Simulation summary

When hexagonal LaPd5 (P6/mmm, no. 191) is calculated with r2SCAN meta-GGA, the ρ(300 K) is 48 micro-ohm cm.

We ran r2SCAN+rVV10 and r2SCAN on tetragonal BaLa2Se4 (I-42d, no. 122) and found that its centre of the most intense infrared absorption band is 152 cm^-1, its band strength A of the most intense IR absorption is 422 km/mol, its total intensity of the IR-active modes is 1983 km/mol and its highest infrared-active longitudinal optical mode frequency is 210 cm^-1.

When rhombohedral Ba6SnNb4O18 (R-3m, no. 166) (at a temperature of 600 K) is calculated with r2SCAN meta-GGA, the phonon thermal conductivity is 1.8 W/mK, the isotope-pure lattice thermal conductivity (LTC) is 1.8 W/mK, the lattice thermal conductivity at a grain size of 100 nm is 1.6 W/mK, the lattice component of thermal diffusivity is 0.67 mm²/s, the ρc_v is 2.71 MJ/(m³ K) and the heat-capacity-weighted relative anharmonic linewidth (% of phonon frequency) is 5.3.

When hexagonal Rb2Te2 (P-62m, no. 189) is calculated with r2SCAN and r2SCAN+rVV10, the no is 1.766 and the n (E ∥ c) is 2.400.